Crystal & Case & Theory & Remark & Result \\
\hline
bare Co(0001) & ordered monolayer of the carboxylic acid C12H25NO2 (R-COOH → RCOO* + ½ H2, R = 11-aminoundecyl) & rev-vdW-DF2 & not checked against measurements; a small difference, which magnifies errors & reaction energy per additional molecule as coverage goes from 3.81 to 4.76 nm⁻² (negative if favourable) -2.1 eV; reaction energy per additional molecule as coverage goes from 4.76 to 5.44 nm⁻² (negative if favourable) -1.7 eV \\
bare MgO(100) & ordered monolayer of the thiol C8H18S (R-SH → RS* + H*, R = octyl, H* on a surface anion) & r2SCAN+rVV10 on rev-vdW-DF2 geometries & not checked against measurements; a small difference, which magnifies errors; at one density or more, protons moved, so the layer isn't quite the equation's product & reaction energy per additional molecule as coverage goes from 3.25 to 3.79 nm⁻² (negative if favourable) -0.4 eV; reaction energy per additional molecule as coverage goes from 3.79 to 4.55 nm⁻² (negative if favourable) -2.0 eV \\
Al(111) (clean surface) & ordered monolayer of the carboxylic acid C13H23F3O2 (R-COOH → RCOO* + ½ H2, R = 12,12,12-trifluorododecyl) & r2SCAN+rVV10 on rev-vdW-DF2 geometries & not checked against measurements; a thicker slab binds a little more weakly; a small difference, which magnifies errors & reaction energy per additional molecule as coverage goes from 3.63 to 4.15 nm⁻² (negative if favourable) -2.9 eV; reaction energy per additional molecule as coverage goes from 4.15 to 4.84 nm⁻² (negative if favourable) -2.8 eV \\
bare (10-10)-oriented AlN surface & ordered monolayer of the thiol C6H5F9S (R-SH → RS* + H*, R = 1H,1H,2H,2H-perfluorohexyl, H* on a surface anion) & BEEF-vdW on rev-vdW-DF2 geometries & not checked against measurements; a small difference, which magnifies errors & reaction energy per additional molecule as coverage goes from 2.16 to 2.59 nm⁻² (negative if favourable) -3.0 eV; reaction energy per additional molecule as coverage goes from 2.59 to 3.24 nm⁻² (negative if favourable) -4.0 eV \\
Ir(111) (clean surface) & ordered monolayer of the amine C18H39N (R-NH2 → RNH2*, R = octadecyl) & rev-vdW-DF2 & not checked against measurements; a thicker slab probably binds a little more strongly; a small difference, which magnifies errors & reaction energy per additional molecule as coverage goes from 3.93 to 4.49 nm⁻² (negative if favourable) -1.5 eV; reaction energy per additional molecule as coverage goes from 4.49 to 5.24 nm⁻² (negative if favourable) -1.3 eV \\
H-terminated (111) face of diamond, one H on every top C atom & ordered monolayer of the alkene C10H20 (C-H* + R-CH=CH2 → C-CH2CH2R*, R = octyl) & r2SCAN+rVV10 on rev-vdW-DF2 geometries & not checked against measurements; a small difference, which magnifies errors & reaction energy per additional molecule as coverage goes from 3.65 to 4.56 nm⁻² (negative if favourable) -1.6 eV; reaction energy per additional molecule as coverage goes from 4.56 to 5.21 nm⁻² (negative if favourable) -0.8 eV \\
bare (10-10)-oriented GaN surface & ordered monolayer of the thiol C2H6S (R-SH → RS* + H*, R = ethyl, H* on a surface anion) & optB88-vdW on rev-vdW-DF2 geometries & not checked against measurements; a small difference, which magnifies errors & reaction energy per additional molecule as coverage goes from 2.43 to 3.04 nm⁻² (negative if favourable) -3.1 eV; reaction energy per additional molecule as coverage goes from 3.04 to 4.06 nm⁻² (negative if favourable) -2.9 eV \\
bare Ru(0001) & ordered monolayer of the amine C10H6F17N (R-NH2 → RNH2*, R = 1H,1H,2H,2H-perfluorodecyl) & r2SCAN+rVV10 on rev-vdW-DF2 geometries & not checked against measurements; a small difference, which magnifies errors & reaction energy per additional molecule as coverage goes from 2.27 to 2.65 nm⁻² (negative if favourable) -2.1 eV; reaction energy per additional molecule as coverage goes from 2.65 to 3.17 nm⁻² (negative if favourable) -1.6 eV \\
clean hexagonal La2O3(0001) & ordered monolayer of the thiol C4H10S (R-SH → RS* + H*, R = butyl, H* on a surface anion) & optB88-vdW on rev-vdW-DF2 geometries & not checked against measurements; a small difference, which magnifies errors; at one density or more, includes a rearrangement of the surface & reaction energy per additional molecule as coverage goes from 2.99 to 3.74 nm⁻² (negative if favourable) -2.8 eV; reaction energy per additional molecule as coverage goes from 3.74 to 4.99 nm⁻² (negative if favourable) 0.2 eV \\
clean β-Mo2N (001) surface & ordered monolayer of the amine C18H39N (R-NH2 → RNH2*, R = octadecyl) & r2SCAN+rVV10 on rev-vdW-DF2 geometries & not checked against measurements; r2SCAN+rVV10's magnetism here may be an artefact; the uncoated surface has a lower, rebuilt form; a small difference, which magnifies errors & reaction energy per additional molecule as coverage goes from 3.69 to 5.54 nm⁻² (negative if favourable) -2.1 eV \\
Re(0001) (clean surface) & ordered monolayer of the thiol C6H6S (R-SH → RS* + ½ H2, R = phenyl) & BEEF-vdW on rev-vdW-DF2 geometries & not checked against measurements; a small difference, which magnifies errors; at one density or more, a ring has leant over, and binds through its carbons & reaction energy per additional molecule as coverage goes from 3.81 to 4.36 nm⁻² (negative if favourable) -1.8 eV \\
bare WC(0001), ending in W & ordered monolayer of the phosphonic acid C18H39O3P (R-PO(OH)2 → RPO3H* + ½ H2, R = octadecyl) & BEEF-vdW on rev-vdW-DF2 geometries & not checked against measurements; a small difference, which magnifies errors & reaction energy per additional molecule as coverage goes from 3.42 to 3.90 nm⁻² (negative if favourable) -2.6 eV; reaction energy per additional molecule as coverage goes from 3.90 to 4.55 nm⁻² (negative if favourable) -4.7 eV \\
bare (110)-oriented NiAl surface & ordered monolayer of the phosphonic acid C12H27O3P (R-PO(OH)2 → RPO3* + H2, R = dodecyl) & BEEF-vdW on rev-vdW-DF2 geometries & not checked against measurements; a small difference, which magnifies errors; at one density or more, the molecules pull a cation off the surface, and may etch it & reaction energy per additional molecule as coverage goes from 3.46 to 4.33 nm⁻² (negative if favourable) -0.1 eV \\
unpassivated (110) face of rutile-structured SnO2 & ordered monolayer of the carboxylic acid C9H18O2 (R-COOH → RCOO* + H*, R = octyl, H* on a surface anion) & optB88-vdW on rev-vdW-DF2 geometries & not checked against measurements; sensitive to the slab's thickness; a small difference, which magnifies errors; at one density or more, not every molecule is bonded to the surface; at one density or more, protons moved, so the layer isn't quite the equation's product & reaction energy per additional molecule as coverage goes from 3.11 to 4.66 nm⁻² (negative if favourable) -1.8 eV \\
Ag(111) (clean surface) & ordered monolayer of the alkyne C14H26 (R-C≡CH → RCC* + ½ H2, R = dodecyl) & rev-vdW-DF2 & not checked against measurements; a small difference, which magnifies errors & reaction energy per additional molecule as coverage goes from 3.97 to 4.63 nm⁻² (negative if favourable) -1.3 eV; reaction energy per additional molecule as coverage goes from 4.63 to 5.56 nm⁻² (negative if favourable) -0.9 eV \\
unpassivated (110) face of rutile-structured GeO2 & ordered monolayer of the thiol C8H18S (R-SH → RS* + H*, R = octyl, H* on a surface anion) & BEEF-vdW on rev-vdW-DF2 geometries & not checked against measurements; sensitive to the slab's thickness; a small difference, which magnifies errors; at one density or more, not every molecule is bonded to the surface; at one density or more, protons moved, so the layer isn't quite the equation's product & reaction energy per additional molecule as coverage goes from 3.74 to 4.20 nm⁻² (negative if favourable) -2.6 eV \\